| Crystal | Symmetry | System | Method | Remark | Highest-frequency Γ mode without LO–TO splitting [cm-1] |
|---|---|---|---|---|---|
| Rh$_{2}$Ni$_{4}$In$_{7}$Sn | Pm | - | PET-OMat-S (machine-learned potential) | without LO-TO splitting | 209 |
| SrCu$_{2}$NiF$_{8}$ | P2/m | - | MACE-MPA-0 (machine-learned potential) | not the ground state; doubtful; without LO-TO splitting | 452 |
| ZnGaSiN$_{3}$ | Cc | - | MACE-MPA-0 (machine-learned potential) | without LO-TO splitting | 842 |
| Ta$_{2}$RhPt | Cmmm | - | MACE-MPA-0 (machine-learned potential) | without LO-TO splitting | 199 |
| β1-potassium hexafluorouranate(IV) | - | - | r2SCAN meta-GGA | doubtful; without LO-TO splitting | 455 |
| TiCoAgAl | I$\bar{4}$m2 | - | PET-OMat-S (machine-learned potential) | without LO-TO splitting | 344 |
| Al5GaP5As | Pmm2 | - | SevenNet-l3i5 (machine-learned potential) | without LO-TO splitting | 424 |
| V$_{4}$Al$_{23}$ | P6$_{3}$/mmc | - | SevenNet-0 (machine-learned potential) | without LO-TO splitting | 300 |
| CrIr2Zn | P4/mmm | - | SOGGA | without LO-TO splitting | 303 |
| SrTaNO$_{2}$ | P4mm | - | HISS+SOC | without LO-TO splitting | 783 |
| C12H12N2Te2 | P-1 | at 6 GPa | rVV10 | doubtful: the cell isn't fully relaxed; without LO-TO splitting | 3222 |
| CdMg$_{2}$SSe$_{2}$ | Imm2 | - | MACE-MPA-0 (machine-learned potential) | without LO-TO splitting | 314 |
| Al2 S1 Se1 Te1 | #8 | - | DFT (PBEsol) | doubtful: two programs disagree under PBEsol; without LO-TO splitting | 409 |
| Ag$_{2}$CdSiS$_{3}$Te | Cm | - | PET-MAD-S 1.6 (machine-learned potential) | without LO-TO splitting | 486 |
| Ni$_{2}$SiGe | Fm$\bar{3}$m | external pressure of 4 GPa | r2SCAN meta-GGA | without LO-TO splitting | 240 |
| Ti$_{2}$V$_{4}$MoWC$_{4}$ | Cm | - | MACE-MPA-0 (machine-learned potential) | without LO-TO splitting | 585 |